Calculated properties

## amorphous phase of In-Ga-Zn-O with 3:2:1 cation stoichiometry, O atom (bonded to 3 In and 1 Zn at 2.08 to 2.24 Å), defect-free, quenched sample 4
r²SCAN results
remark: such values missed their lab check; a learned potential made the glass
C_Q(¹⁷O): 3.41 MHz
electric-field-gradient (EFG) asymmetry η: 0.42

## amorphous phase of In-Ga-Zn-O with 5:1:6 cation stoichiometry, In atom (with a share of the trapped electrons; neighbours O at 2.08, 2.16 and 2.55 Å; nearest metal Zn at 2.50 Å; 3.32 Å from the defect) at an O vacancy holding one H (charge -1; as H on metal; the missing O was bonded to 3 In and 1 Zn; nearest metals Zn at 1.7 Å, In at 1.9 Å, In at 2.7 Å, Zn at 3.1 Å and In at 3.2 Å)
r²SCAN results
remark: such values missed their lab check, which had only other elements; a learned potential made the glass; metals trap two of the electrons, and in HSE06 such forms are almost never as stable as charge +1
¹¹⁵In NMR quadrupolar coupling parameter C_Q: -561 MHz
electric-field-gradient (EFG) asymmetry η: 0.59

## Nd-doped, O-deficient tetragonal HfO2 (P42/nmc) with Nd on 6.25% of cation sites and compensating vacancies on 1.56% of O sites, clamped to the polar phase's (001) plane at 0% biaxial strain, in its own lowest orientation, one quasi-random Hf30Nd2O63 cell
PBEsol results
remark: the same calculation in r2SCAN+rVV10 missed its lab check; the tetragonal cell is distorted, and is tetragonal only on average
energy above the polar Pca2_1 film: 58.3 meV per formula unit

## amorphous In-Ga-Zn oxide (In:Ga:Zn = 2:1:3), In atom (with a share of the trapped electrons; neighbours O at 2.23, 2.25, 2.32 and 2.40 Å; nearest metal Zn at 2.98 Å; 1.75 Å from the defect) at an O vacancy holding one H (charge -1; as H on metal; the missing O was bonded to 2 In and 2 Zn; nearest metals Zn at 1.5 Å, In at 1.7 Å, Zn at 2.1 Å, In at 2.5 Å and In at 3.5 Å)
r²SCAN results
remark: not checked against measurements; a learned potential made the glass; it may ionize in a larger cell; metals trap two of the electrons, and in HSE06 such forms are almost never as stable as charge +1; without the cell's charged background, about 0.2 eV higher per unit of positive charge; with the core hole its sign may differ
In 1s binding energy shift without final-state effects, relative to the In average in the defect-free film: 0.19 eV
initial-state In 1s core-level shift (CLS) from the same atom's binding energy in the pristine structure: -0.23 eV

## gaseous NbS2, name: niobium disulfide
binary-encounter-Bethe (BEB) theory on G0W0 levels//ωB97X-D3(BJ) results
remark: not checked against measurements
electron-impact TICS at 10 eV: 0.522 Å²
electron-impact TICS at 12 eV: 2.38 Å²
electron-impact TICS at 15 eV: 5.26 Å²
electron-impact TICS at 20 eV: 8.67 Å²
electron-impact TICS at 30 eV: 12.6 Å²
electron-impact TICS at 50 eV: 14.6 Å²

## MoI4 on silicon-terminated tetragonal MoSi2(112) with a pre-existing CH3 coverage of 6.5 per nm², 1.24 nm² cell
RPBE//rev-vdW-DF2 results
remark: the same calculation in rev-vdW-DF2 missed its lab check on clean surfaces; the surface itself rearranges; an adsorbed state may be short-lived; it may split as it lands; the layer has a lower arrangement that the search missed; may include a further rebuilding of the surface; it binds differently on the clean surface
change in E_ads with respect to the pristine surface (positive = less strongly bound): 1.84 eV

## bare rutile TiO2(110), ordered monolayer of the amine C6H7N (R-NH2 → RNH2*, R = phenyl), 5.23 molecules per nm², 2 per cell
rev-vdW-DF2 results
remark: this kind of calculation missed its lab check; sensitive to the slab's thickness; such changes were mostly too negative; not every molecule is bonded to the surface
ΔΦ (vacuum level shift, no band bending): -0.63 eV

## amorphous phase of In-Ga-Zn-O with 5:1:3 cation stoichiometry, O atom (bonded to 2 In and 2 Zn; 3.85 Å from the defect) at an O vacancy holding two H (charge +2; as one H on metal and a hydroxyl; the missing O was bonded to 2 In and 2 Zn; nearest metals In at 1.9 Å, Zn at 2.1 Å, Zn at 2.2 Å, In at 2.6 Å and Zn at 3.7 Å)
r²SCAN results
remark: not checked against measurements; a learned potential made the glass; without the cell's charged background, about 0.2 eV higher per unit of positive charge; with the core hole its sign may differ
O 1s binding energy shift without final-state effects, relative to the O average in the defect-free film: -0.20 eV
initial-state O 1s core-level shift (CLS) from the same atom's binding energy in the pristine structure: 0.07 eV

## aqueous conversion of [AsO3(H3SiO4)]²⁻ (tetrahedral, singlet, ligand bound by 1 O, protonated at O ×3) to [AsO2(H2SiO4)(OH)]²⁻ (tetrahedral, singlet, ligand bound by 1 O, protonated at O ×2), balanced by liquid water; ligand, in any protonation state: silicate
r²SCAN-D4/SMD//B3LYP-D4 with no outer waters results
remark: not checked against measurements
ΔG⦵ at 25 °C: 0.1 kJ/mol

## bixbyite Y2O3, (O_i + Zr_Y) complex, charge 0, spin 1/2, on the Y site with 6 O at a mean 2.28 Å, about C1 symmetry, nucleus: Y with 7 O at 2.23 to 2.52 Å, 2.52 Å from the atom with the most spin
HSE06 results
remark: this charge is never the stable one
Voronoi spin population of the atom: 0.005 electrons
Np↑ − Np↓ in the atom's PAW sphere: 0.004 electrons
d-projected spin magnetization within the atom's PAW sphere: 0.004 electrons
atomic f spin population ρf (PAW sphere): 0.002 electrons

## polar orthorhombic (Pca21) ZrO2 with Sc on 6.25% of the cation sites and Cl on 3.12% of the anion sites, stress-free, one quasi-random Zr30Sc2O62Cl2 cell, single domain, axis 1 the long one and 3 along the polarization as counted from fluorite
r²SCAN results
remark: not checked against measurements
piezoelectric coefficient e33: -1.78 C/m²
piezoelectric coefficient e31: -2.25 C/m²
piezoelectric coefficient e32: -2.06 C/m²
piezoelectric coefficient e15: -0.39 C/m²
piezoelectric coefficient e24: 0.64 C/m²

## amorphous In-Zn-O with In:Zn = 1:2, O atom (bonded to 1 In and 3 Zn; 2.54 Å from the defect) at interstitial H (charge -1; as H on metal; nearest metals In at 1.9 Å, Zn at 2.0 Å, In at 2.2 Å, In at 3.2 Å and In at 3.2 Å)
HSE06 on r²SCAN geometries results
remark: such values missed their lab check; a learned potential made the glass; usually not the lowest form at this charge
C_Q(¹⁷O): -3.01 MHz

## AlTi2N (P63/mmc), vacancy-mediated Ir diffusion, on Al's site, paired with a vacancy of Al
r²SCAN results
QTAIM (Bader) net atomic charge of Ir at the saddle point: -2.65 e
magnetic moment of Ir at the transition state: 0 Bohr magnetons
defect relaxation volume in the saddle-point configuration: -2.3 Å^3
minimum Ir-Al distance at the transition state: 2.49 Å
minimum Ir-Ti distance at the transition state: 2.51 Å

## bare monoclinic HfO2(-111), surface O atom (bonded to 2 Hf, and to Co of the adsorbate; 0.1 Å above the adsorbate-free surface's top heavy atom) beside reacted dicobalt hexacarbonyl tert-butylacetylene (rearranged), coverage 0.76 per nm²
r²SCAN ΔSCF on r²SCAN+rVV10 geometries results
remark: its lab check passed, but had no case like this; other products may be lower
initial-state component of the O 1s binding energy shift with respect to the substrate line: -0.38 eV

## hexagonal La2O3 (P-3m1), Cu on La's site, charge -1, spin 1/2, about Cs symmetry, nucleus: La with 7 O at 2.33 to 2.95 Å, 4.01 Å from the atom with the most spin
r²SCAN on HSE06 geometries results
Voronoi spin population of the atom: 0.004 electrons

## TiN(111)/o-Hf0.5Zr0.5O2/TiN(111) capacitor with 5.6 excess O atoms/nm², La on Zr's site (2.9 Å into the orthorhombic Hf0.5Zr0.5O2 from the electrode's outer plane that the polarization points away from; nearest its centre are La at 0.0 Å, O at 2.2 Å and O at 2.3 Å) in a stack
PBEsol on r²SCAN geometries results
remark: atoms' shifts narrowly missed their lab check; one small model of the interface; the oxide has a head-to-head domain wall
initial-state Ti 2p binding energy shift due to the defect, for a single atom 3.7 Å from the defect centre: 0.04 eV
initial-state Zr 3d binding energy shift due to the defect, for a single atom 3.7 Å from the defect centre: -0.06 eV

## MgO, (Ti_Mg + Sc_Mg) complex, charge +1, spin 1, about C2v symmetry, nucleus: O with 1 Sc at 2.13 Å and 5 Mg at 2.13 Å, 4.65 Å from the atom with the most spin, mean of 2 alike
r²SCAN on HSE06 geometries results
remark: in a test radical the isotropic part was over 25% off the all-electron value
¹⁷O isotropic hyperfine coupling constant: -0.36 MHz
¹⁷O anisotropic hfi parameter (A∥ − a)/2: -0.39 MHz

## monoclinic ZrO2 (P21/c), Ca on Zr's site next to Ge on Zr's site, charge -2
r²SCAN results
atoms-in-molecules (AIM) charge of one oxygen atom 0.9 Å from the defect's center: -1.32 e
atoms-in-molecules (AIM) charge of one oxygen atom 2.2 Å from the defect's center: -1.30 e
atoms-in-molecules (AIM) charge of one oxygen atom 2.4 Å from the defect's center: -1.31 e
atoms-in-molecules (AIM) charge of one oxygen atom 2.5 Å from the defect's center: -1.36 e
atoms-in-molecules (AIM) charge of one zirconium atom 2.9 Å from the defect's center: 2.65 e
atoms-in-molecules (AIM) charge of one zirconium atom 3.0 Å from the defect's center: 2.66 e

## wz-GaN:Mg,Ti with 16.7% Mg and 16.7% Ti as percentages of all cation sites, (0001) film at +2% biaxial strain, one quasi-random Ga32Mg8Ti8N48 cell, uniform polarization reversal through the layered hexagonal structure
r²SCAN results
remark: the same calculation in r2SCAN+rVV10 missed its lab check; real films switch at far lower fields
forward intrinsic coercive field (maximum-slope estimate from the switching path): 21.6 MV/cm
intrinsic coercive field for backward switching, from the steepest slope of the energy path: 21.8 MV/cm

## gas-phase reaction RuCp2 + Si(OH)(OSiH3)3 → RuCp(OH) + Si(OSiH3)3(cyclo[CHCHCHCHCH]), second reactant: a molecular model of a lone silanol; surface modeled: silica
PBE0-D3(BJ)//ωB97X-D3(BJ) results
remark: not checked against measurements; another of the model's groups binds in the highest saddle, which may lie too low
H(TS) − ΣH(isolated starting reactants) at 298 K for step 1 of 2 on the singlet path: 211.8 kJ/mol

## Ge(100)-(2×1) with 0.5 ML OH and 0.5 ML H, one of each per dimer, every OH on the same side of the dimer row, reaction O-H* + ZrCp(NMe2)3 → O-Zr(C5H5)(NMe2)2* + HNMe2 (first ligand exchange), 1.28 nm² cell
r²SCAN+rVV10 results
Zr-O bond length of the newly formed bond in the product: 1.95 Å

## polar orthorhombic (Pca21) Hf0.5Zr0.5O2 with Mg on 3.12% of the cation sites, compensating vacancies on 1.56% of the O sites and uncompensated vacancies on 1.56% of the O sites, stress-free, one quasi-random Zr16Hf15MgO62 cell
HSE06 results
remark: not checked against measurements
a: 5.235 Å
lattice parameter b: 5.046 Å
lattice parameter c: 5.078 Å

## amorphous hydrogenated silicon carbide (a-SiC:H) containing 42 at.% hydrogen (Si40C44H60 model), reaction Si-H + CH3OH → Si-OCH3 + H2 of one molecule with one Si-H bond, at one 1.5 Å bond picked for a low transition state and for a low product, with the attacked Si bonded to 1 H and 3 C, and the leaving H to 1 Si
r²SCAN+rVV10 results
remark: barely checked against measurements; the glass is a bond-switching model; probably about 0.2 eV too low, to judge by coupled cluster on molecules
TS energy (relative to the isolated molecule and bare glass): 1.35 eV
energy barrier relative to the most stable pre-reaction complex at the bond: 1.59 eV

## Al3Ru2 (I4/mmm), anti-site disordering, long-range order parameter 0.00, where 1 is ordered and 0 random, begun with parallel moments
PBEsol results
remark: the lattice partly rebuilt itself on relaxing; a cell changed shape, which a film might not allow; relaxed without spin
average local moment magnitude: 0.00 Bohr magnetons
largest absolute magnetic moment on any atom: 0.00 Bohr magnetons

## rutile GeO2 (P42/mnm), Co_Ge defect, charge 0, spin 1/2, about D2h symmetry, nucleus: O with 1 Co at 1.87 Å and 2 Ge at 1.89 Å, 1.87 Å from the atom with the most spin, mean of 2 alike
r²SCAN on HSE06 geometries results
remark: in a test radical the isotropic part was over 25% off the all-electron value
¹⁷O isotropic hyperfine coupling constant: -4.59 MHz
¹⁷O anisotropic hfi parameter (A∥ − a)/2: -11.2 MHz

## splitting of chemisorbed CH2CHCC into adsorbed CHCHCC and a hydrogen adatom on Al-terminated Ni2Al3(10-11)
rev-vdW-DF2 results
remark: this method missed its lab check
forward barrier Ea,fwd, referenced to the adsorbed reactant: 1.36 eV

## P substitutional at the W site of freestanding single-layer 2H-WSe2
r²SCAN+rVV10 results
remark: not checked against measurements
formation energy when neutral (from black P and bcc W): 4.27 eV

## gas-phase reaction TaHBr4 + H2 → TaH2Br3 + HBr
PBE0-D3(BJ)//ωB97X-D3(BJ) results
remark: the same calculation in ωB97M-V missed its lab check on transition metals' reaction enthalpies
enthalpy change of the reaction at 298 K: 131.8 kJ/mol

## β-Si3N4(0001) terminated by 6.0 OH and 6.0 NH per nm², after substitution of 0.7 OH per nm² by Br, reaction OH(surface) + 1/2 Br2(g) → Br(surface) + 1/2 O2(g) + 1/2 H2(g), 1.50 nm² cell
r²SCAN+rVV10 results
remark: not checked against measurements; the starting surface has a lower form
avg. reaction energy, zero to current coverage: 2.35 eV

## the aqueous cleavage of the Si-Si bond of SiH(OSiH3)2-SiH3 (a cluster model of silicon's native oxide) by OH⁻, 3 further explicit waters, etchant at 1 mol/L, associative path
ωB97M-V/C-PCM//B3LYP-D4 results
remark: this method missed its lab check
first transition-state free energy with respect to infinitely separated reactants (silicon–oxygen bond formation and hydrogen transfer, 25 °C): 34.1 kJ/mol

## wurtzite AgI, 180° domain wall, (10-10) wall plane, the zigzag inversion boundary IDB*
PBEsol results
remark: not checked against measurements; the functionals may have ended in unlike forms of the wall
domain wall energy: 3.3 mJ/m²

## amorphous Ga-Zn-O with Ga:Zn = 1:2, O atom (bonded to 4 Zn; 3.35 Å from the defect) at interstitial H (charge +1; as a hydroxyl; nearest metals Zn at 2.3 Å, Zn at 2.5 Å, Ga at 2.6 Å, Zn at 2.8 Å and Ga at 2.9 Å)
HSE06 on r²SCAN geometries results
remark: such values missed their lab check; a learned potential made the glass; includes a lasting rearrangement of the glass
C_Q(¹⁷O): 2.41 MHz